Calculated properties

At the r2SCAN+D4+SOC level, BaLaAgS3 (P21/m) (remark: doubtful: it includes the strain energy of another functional's geometry) shows an enthalpy of formation of -1.98 eV per atom.